Q: What does LDA give for tetragonal IrRhCoAl$_{3}$ in P4mm, No. 99?
A: The mean density of states in a window of roughly ±0.2 eV centred on E$_{F}$ is 0.322 states/eV per atom and the highest spin moment of any atom is 0.022 μ_B.

Task: estimate the HSE06+D3(BJ) result for Co2AsTe2 in P63/mmc.
Answer: mean density of states in a window of roughly ±0.2 eV centred on E$_{F}$ 0.228 states/eV per atom

Task: estimate the r²SCAN+SOC result for a (100) slab of tetragonal CaPt$_{3}$Si in I4mm, No. 107 (8.0 Å film) (remark: doubtful).
Answer: mean density of states in a window of roughly ±0.2 eV centred on E$_{F}$ 0.368 states/eV per atom

Task: estimate the PBEsol result for hexagonal NbAu$_{2}$ in P6/mmm, No. 191.
Answer: mean density of states in a window of roughly ±0.2 eV centred on E$_{F}$ 0.313 states/eV per atom and ⟨v$_{F}$⟩ 6.238 10⁵ m/s

Q: What does r2SCAN give for a (100) slab of tetragonal LaAgCuGe$_{2}$ in I-4m2, No. 119 (4.3 Å film)?
A: The mean density of states in a window of roughly ±0.2 eV centred on E$_{F}$ is 0.425 states/eV per atom.

Q: What does PBEsol give for a (100) slab of tetragonal ThCuAsO in P4/nmm, No. 129 (3.9 Å film)?
A: The mean density of states in a window of roughly ±0.2 eV centred on E$_{F}$ is 0.303 states/eV per atom.

Task: estimate the r2SCAN result for a (110) film of Ti$_{2}$NbRu$_{3}$ (about 9 Å thick ({110} on the underlying cubic axes), with Ir for the outermost Ru).
Answer: mean density of states in a window of roughly ±0.2 eV centred on E$_{F}$ 0.477 states/eV per atom

Task: estimate the vdW-DF-cx result for a (11-20) film of MgScIr2Ga2 (about 9 Å thick, with Ge for the outermost Ga) (remark: doubtful).
Answer: mean density of states in a window of roughly ±0.2 eV centred on E$_{F}$ 0.462 states/eV per atom

Task: estimate the r²SCAN+D3(BJ)-ATM result for a (001) slab of monoclinic Ti$_{2}$Nb$_{3}$N$_{5}$ in C2/m, No. 12 (4.8 Å film).
Answer: mean density of states in a window of roughly ±0.2 eV centred on E$_{F}$ 0.485 states/eV per atom

Task: estimate the PBEsol result for a (010) slab of monoclinic CaLaO$_{4}$ in Cm, No. 8 (6.0 Å film).
Answer: mean density of states in a window of roughly ±0.2 eV centred on E$_{F}$ 1.108 states/eV per atom

Task: estimate the HSE06 result for a (110) slab of tetragonal Ta$_{5}$W$_{4}$Cu in P4/mmm, No. 123 (4.5 Å film).
Answer: mean density of states in a window of roughly ±0.2 eV centred on E$_{F}$ 0.863 states/eV per atom

Q: What does HISS give for tetragonal TiIn$_{3}$ in I4/mmm, No. 139?
A: The mean density of states in a window of roughly ±0.2 eV centred on E$_{F}$ is 0.338 states/eV per atom and the ⟨v$_{F}$⟩ is 6.794 10⁵ m/s.

Q: What does HISS give for a (110) slab of tetragonal HfZr$_{4}$C$_{5}$ in I4/mmm, No. 139 (4.7 Å film)?
A: The mean density of states in a window of roughly ±0.2 eV centred on E$_{F}$ is 0.045 states/eV per atom.

Task: estimate the PBEsol result for a (100) slab of tetragonal Cs$_{2}$NbCl$_{4}$I$_{2}$ in I4/mmm, No. 139 (11.6 Å film).
Answer: mean density of states in a window of roughly ±0.2 eV centred on E$_{F}$ 1.231 states/eV per atom

Q: What does WC give for a (110) film of MgScAu2 (about 9 Å thick)?
A: The mean density of states in a window of roughly ±0.2 eV centred on E$_{F}$ is 0.604 states/eV per atom.

Task: estimate the LDA result for a (010) slab of orthorhombic Y$_{2}$Rh$_{2}$Zn in Immm, No. 71 (11.6 Å film).
Answer: mean density of states in a window of roughly ±0.2 eV centred on E$_{F}$ 0.539 states/eV per atom